Q: What does r2SCAN give for Br interstitial migration in Al2Cu in I4/mcm, No. 140 (highest saddle point for 3D diffusion, Br coordinated by 4 Al and 4 Cu, host Al displaced from lattice sites)?
A: The lowest of the three local vibrational mode energies of Br (host atoms fixed) is 12 meV, the second-lowest of the three local vibrational mode energies of Br (host atoms fixed) is 15 meV and the highest Br vibrational frequency ħω in the rigid-lattice approximation is 24 meV.

Task: estimate the r2SCAN result for Br bound to a monovacancy in Rh in Fm-3m, No. 225 (Br adjacent to 12 Rh).
Answer: lowest of the three local vibrational mode energies of Br (host atoms fixed) 9 meV, second-lowest of the three local vibrational mode energies of Br (host atoms fixed) 9 meV and highest Br vibrational frequency ħω in the rigid-lattice approximation 9 meV